Computed values

- near-interfacial V_O defect with one S atom added, a-SiO2 on a-InGaZnO4, model #2, 1.2 Å into the amorphous InGaZnO4 from interface 1: HSE06 (remark: one site in one model; the defect moves or rebonds away from this site; a nearby site is lower; a lower structure may be missing; its depth differs with its charge; not checked against measurements) binding energy (positive if bound) relative to a free S atom (charge +2 before and after) 2.24 eV, binding energy (positive if bound) relative to a free S atom (Fermi level at the VBM of amorphous InGaZnO4) 2.24 eV, binding energy (positive if bound) relative to a free S atom (Fermi level at mid-gap of amorphous InGaZnO4) 2.24 eV
- MoOCl3* + Si* -> MoOCl2* + SiCl* on Mo (110): harmonic transition-state theory on RPBE//rev-vdW-DF2 log10 of the forward rate constant in s⁻¹ (200 °C, per site at unit coverages) 1.5, log10 of the forward rate constant in s⁻¹ (300 °C, per site at unit coverages) 3.5, log10 of the forward rate constant in s⁻¹ (400 °C, per site at unit coverages) 4.9, log10 of the backward rate constant in s⁻¹ (300 °C, per site at unit coverages) 2.2
- clean TiN(100) surface, ordered monolayer of the phosphonic acid C4H11O3P (R-PO(OH)2 → RPO3* + H2, R = butyl), 3.74 molecules per nm², 1 per cell: r2SCAN+rVV10 on rev-vdW-DF2 geometries (remark: this kind of calculation missed its lab check; such changes were mostly too negative) change in work function on coating 0.82 eV
- a-SiO2 terminated by OH at an areal density of 4.1 nm⁻², gain peak (mostly the rock of CH3 bonded to N; the lower in wavenumber of 2 such) in the infrared difference spectrum (after less before, reacting groups only, field normal to the surface, 20 cm-1 line width) of the step O-H* + SiMe2(NMe2)2 → O-SiMe(NMe2)2* + CH4, 1.5 nm² cell: r2SCAN+rVV10 (remark: not checked against measurements; one small patch, and a learned potential made the glass; the product may have lower forms) infrared intensity gained (per cell, as that of one line of the same height) 140 km/mol
- reaction Ta((CH3)3CN)(N(CH3)2)3(NH2)* → Ta((CH3)3CN)(HN(CH3)2)(N(CH3)2)2(NH)* on N-terminated ε-TaN(10-11): RPBE//rev-vdW-DF2 activation barrier from the adsorbed reactant 1.37 eV
- a-InGaZnO4, In atom (with a share of the trapped electrons; neighbours O at 2.13, 2.15 and 2.18 Å; nearest metal Ga at 2.95 Å; 4.61 Å from the defect) at interstitial H (charge -1; as a hydroxyl; nearest metals Ga at 2.2 Å, Ga at 2.5 Å, Ga at 2.7 Å, Zn at 2.8 Å and In at 3.0 Å): HSE06 on r2SCAN geometries (remark: such values missed their lab check, which had only other elements; a learned potential made the glass; metals trap two of the electrons, and in HSE06 such forms are almost never as stable as charge +1; includes a lasting rearrangement of the glass) quadrupole coupling C_Q of ¹¹⁵In 321 MHz, field-gradient asymmetry η 0.82
- bare C54 TiSi2(001) surface, MoO2Cl2 adsorbed on a full inhibitor layer of acetic acid (bound by AcOH → C2H3O2* + H*; 3.2 per nm²), 1.57 nm² cell: transition-state theory on r2SCAN+rVV10 (remark: not checked against measurements; the slab has a lower form; with estimated vibrations) Arrhenius activation energy of molecular desorption (400 °C) 1.95 eV, log10 of the prefactor of molecular desorption in s⁻¹ (400 °C) 19.2, log10 of the rate constant of molecular desorption in s⁻¹ (250 °C) 0.4, log10 of the rate constant of molecular desorption in s⁻¹ (400 °C) 4.6, log10 of the rate constant of molecular desorption in s⁻¹ (550 °C) 7.3
- wet-etch reaction in which aqueous HF2⁻ breaks the Si-Si bond of silicon modeled as a SiH2(OH)-SiH3 cluster, 3 further explicit waters, etchant at 1 mol/L, associative path: ωB97M-V/SMD//B3LYP-D4 (remark: this method missed its lab check; the change with temperature is unreliable) Gibbs energy barrier at 80 °C (largest rise from the reactants or any minimum reached first) 69.8 kJ/mol, log10 of the Eyring rate per bond in s⁻¹ (80 °C, 1 mol/L of etchant) 2.5
- the first transition state in the aqueous cleavage of the Si-O bond of Si(C2H5)(OH)2-OSiH3 (a cluster model of a low-k film or a silane's monolayer) by water (helped by H3PO4), 3 further explicit waters, etchant at 1 mol/L, associative path; at this point: Si-O forms: B3LYP-D4/C-PCM Si-O distance (bond to the leaving group) 1.699 Å, magnitude of the imaginary frequency 110 cm-1, Si-O distance (forming bond) 2.323 Å, angle between the forming bond and the bond to the leaving group 173 degrees
- AsH3 adsorbed on the hydroxylated monoclinic HfO2 (-111) surface (2.3 terminal OH/nm² and 2.3 bridging OH/nm²), coverage 0.76 per nm², intact: ωB97M-V//r2SCAN+rVV10 (remark: not checked against measurements) adsorption energy (negative if bound) -0.73 eV
- Al2NiY (Cmcm), r2SCAN structure, axes a < c < b: LAK product ρλ of resistivity and mean free path (constant mean free path, along a) 12.2 ×10⁻¹⁶ Ω m², product ρλ of resistivity and mean free path (constant mean free path, along b) 19.8 ×10⁻¹⁶ Ω m², product ρλ of resistivity and mean free path (constant mean free path, along c) 26.9 ×10⁻¹⁶ Ω m², product ρλ of resistivity and mean free path (constant mean free path, from the conductivity's mean over directions) 17.7 ×10⁻¹⁶ Ω m²
- OSiO adsorbed on Ru(0001): optB88-vdW//rev-vdW-DF2 (remark: the same calculation in rev-vdW-DF2 missed its lab check) formation energy (against H2O(g), SiH4(g) and H2(g)) -1.99 eV
- Pca2₁ HfO2 with 6.25% Te on the cation sites, stress-free, one quasi-random Hf30Te2O64 cell, uniform polarization reversal through the tetragonal structure: HSE06 on r2SCAN+rVV10 geometries (remark: the tetragonal structure is distorted) calculated band gap (at the transition state) 4.8 eV
- gas-phase abstraction Si(CH3)3(N(CH3)2) + H → Si(CH3)3(N(CH2)(CH3)) + H2: CCSD(T)//ωB97X-D3(BJ) reaction enthalpy at 298 K -55.0 kJ/mol
- CH2CC* dissociation to CH2* and C2* on the silicon-terminated hexagonal MoSi2(10-11) surface: rev-vdW-DF2 (remark: the surface itself rearranges; the barrier may be too low, as DFT didn't follow the whole path) C-C distance in the transition state (breaking bond) 2.15 Å, magnitude of the transition state's imaginary frequency (rigid slab) 106 cm-1, net Bader charge on the adsorbate in the transition state -2.71 e, zero-point correction to the forward barrier -0.09 eV
- the gas-phase dissociative ionization e⁻ + VF4 → VF3 + F⁺ + 2 e⁻: ωB97M-V//ωB97X-D3(BJ) (remark: not checked against measurements; a structure keeps a stray imaginary mode) thermochemical threshold energy at 0 K 21.95 eV
- a-Al2O3 with an OH site density of 7.2 sites/nm², reaction Si(nBu)(OH)3 → C4H11O3Si* + H* (by O-H scission; Si(nBu)(OH)3 = butyltrihydroxysilane), 1.11 nm² cell: rev-vdW-DF2//r2SCAN+rVV10 (remark: not checked against measurements; one patch of a glass that a learned potential made; the slab has a lower form) reaction energy (from the separated reactants to the adsorbed products) -1.39 eV
- polar orthorhombic (Pca21) HfO2 with Lu on 12.5% of the cation sites and Ta on 12.5% of the cation sites, stress-free, one quasi-random Hf24Lu4Ta4O64 cell: r2SCAN+rVV10 volume per cation site 33.24 Å³, mean polar displacement of the anions from their fluorite sites 0.286 Å
- interstitial H atom in the vicinity of the a-HfO2/a-Al2O3 interface, 0.8 Å into the amorphous Al2O3 from interface 2, bonded to 1 O at charge +1, bonded to 2 Hf at charge -1: HISS (remark: one site in one model; the H stays a proton, with its electrons on the stack's own atoms; not converged with the cell's size; a charge may be bound only by the small cell; its depth differs with its charge; the same calculation in HSE06 missed its lab check) effective correlation energy U (charge 0) -3.33 eV
- cubic boron nitride, phosphorus replacing boron, charge +2, no free-carrier scattering, 1e20 defects/cm³, 300 K, relaxation-time approximation: PBEsol (partly with r2SCAN force constants) + T-matrix and Boltzmann transport (remark: the same calculation in r2SCAN missed its lab check on dopants that give free carriers; the defect's scattering is probably a little low) phonon frequency (below which 50% of the heat is carried) 7.5 THz, phonon mean free path (below which 50% of the heat is carried) 410 nm
- dissociation of adsorbed cyclo[CH(SiCl3)CHCHCHCH] into adsorbed Cp and adsorbed SiCl3 on Ru/Si-terminated CsCl-type RuSi(110): harmonic transition-state theory on optB88-vdW//rev-vdW-DF2 (remark: the same calculation in rev-vdW-DF2 missed its lab check on barriers) log10 of the forward rate constant in s⁻¹ (200 °C) -3.8, log10 of the forward rate constant in s⁻¹ (300 °C) -0.7, log10 of the forward rate constant in s⁻¹ (400 °C) 1.5, log10 of the backward rate constant in s⁻¹ (300 °C, per site at unit coverages) -7.4, log10 of the reaction probability per collision from the gas (300 °C) -8.4
- tetragonal P42/nmc ZrO2 with Y substituting 6.25% of the cation sites and charge-compensating vacancies on 1.56% of the O sites, clamped to the polar phase's (001) plane at +2% biaxial strain, in its own lowest orientation, one quasi-random Zr30Y2O63 cell: PBEsol (remark: the same calculation in r2SCAN+rVV10 missed its lab check; the tetragonal cell is distorted, and is tetragonal only on average) mean static permittivity (at fixed strain) 33.7, static permittivity normal to the film (at fixed strain, with its fourfold axis in the film's plane) 32.7, lowest principal static permittivity (at fixed strain) 19.5, middle principal static permittivity (at fixed strain) 32.0, highest principal static permittivity (at fixed strain) 49.7
- free-standing (001) slab of polar orthorhombic (Pca21) ZrO2 with 6 cation layers, polar axis c, 1×2 cell, with 1 × (OH⁻ added on the positive face and H⁺ added on the negative face) per 53 Å² cell: r2SCAN+rVV10 (remark: not checked against measurements; includes the effect of the field from its faces' net charge) excess stress per face along the cell's 5.06 Å edge (positive if tensile) -1.35 N/m, excess stress per face perpendicular to the cell's 5.06 Å edge (positive if tensile) 2.91 N/m, magnitude of the shear excess stress per face along the cell's 5.06 Å edge 0.35 N/m
- gas-phase dissociation BMe2F⁺ → BMe2⁺ + F: ωB97M-V//ωB97X-D3(BJ) (remark: not checked against measurements) dissociation energy at 0 K 2.85 eV
- amorphous Si3N4 with 4.3 F and 4.3 NH per nm², reaction HfCp(NMe2)3 → Hf(C5H5)(NMe2)2* + NMe2* (opening one of the surface's Si-N bonds; HfCp(NMe2)3 = (cyclopentadienyl)tris(dimethylamido)hafnium), 1.16 nm² cell: r2SCAN+rVV10 (remark: its edge-sharing tetrahedra may be unusually reactive; one patch of a glass that a learned potential made; the slab has a lower form) length of the new Hf-N bond in the product 2.10 Å, length of the new N-Si bond in the product 1.71 Å
- gallium monoarsenide, copper interstitial, charge +1, atom: Ga with 4 As at 2.44 to 2.50 Å and 1 Cu at 2.87 Å, 2.9 Å from the defect: r2SCAN ΔSCF (remark: such values missed their lab check, which had only other elements; one k-point can split like atoms by about 0.3 eV) core-level Ga 2p binding-energy shift (relative to the perfect crystal) 0.29 eV, initial-state part of the Ga 2p shift (relative to the perfect crystal) 0.31 eV, final-state (screening) part of the Ga 2p shift (relative to the perfect crystal) -0.02 eV
- a-In-Zn-O (cation ratio In:Zn = 1:5), Zn atom (neighbours O at 1.96, 1.98, 2.01 and 2.12 Å; H at 1.76 Å; nearest metal Zn at 2.68 Å; 1.76 Å from the defect) at interstitial H (charge 0; as H on metal; nearest metals Zn at 1.7 Å, Zn at 1.8 Å, Zn at 2.9 Å, Zn at 3.2 Å and Zn at 3.2 Å): LAK on r2SCAN geometries (remark: a learned potential made the glass; this form is never the stable one in HSE06) net s spin on the atom (in its PAW sphere) -0.009 electrons, net p spin on the atom (in its PAW sphere) -0.003 electrons, net d spin on the atom (in its PAW sphere) 0.071 electrons
- free pair of neutral neon and rhodium atoms, lowest electronic state found, classical scattering by the repulsive part of the potential, by centre-of-mass energy: scalar-relativistic MP2 (remark: not checked against measurements; less sure, as one determinant describes the pair poorly) momentum-transfer cross section (at 100 eV) 3.15 Å², momentum-transfer cross section (at 300 eV) 1.84 Å², momentum-transfer cross section (at 1000 eV) 0.926 Å², momentum-transfer cross section (at 3000 eV) 0.436 Å²
- a shorted capacitor of tetragonal (P4mm) BaTiO3 (001) between Rh-ended RhAl(001) electrodes, 16 cation planes thick, ending in TiO2 below and BaO above, CsCl-type RhAl strained to fit the film, abrupt single-domain model, polarized toward the top interface: r2SCAN+rVV10 (remark: not checked against measurements; the electrode is strained by up to 5.7%) out-of-plane electric field in the film (negative if it opposes the polarization) 0.5 MV/cm
- Ca-substituted polar orthorhombic Hf0.5Zr0.5O2 with Ca on 3.12% of cation sites and 1.56% of the O sites vacant to compensate it, (001) film at +2% biaxial strain, one quasi-random Zr16Hf15CaO63 cell, single domain, axis 1 the long one and 3 along the polarization as counted from fluorite: r2SCAN+rVV10 (remark: not checked against measurements) elastic constant C44 82 GPa, elastic constant C55 67 GPa, elastic constant C66 99 GPa
- gas-phase dissociation ZnCl(StBu)⁻ → ZnCl + StBu⁻: ωB97M-V//ωB97X-D3(BJ) (remark: not checked against measurements) dissociation energy at 0 K 2.19 eV
- the reaction N2H4* + O* → NH2NH* + OH* on Mo/N-terminated β-Mo2N(001): optB88-vdW//rev-vdW-DF2 (remark: the same calculation in rev-vdW-DF2 missed its lab check; a lower minimum lies just before the saddle; the top lies below the separated reactants or products) activation barrier from the separately adsorbed reactants -0.12 eV